Computed values

Task: estimate the transition-state theory on ωB97M-V//r2SCAN+rVV10 result for RuO4 adsorbed on a-SiO2 with an OH site density of 4.1 sites/nm² (1.45 nm² cell, gas at 10 Pa) (remark: not checked against measurements; one patch of a glass that a learned potential made; the slab has a lower form).
Answer: log10 θ_mol,eq (fractional, non-reactive) at 250 °C -6.1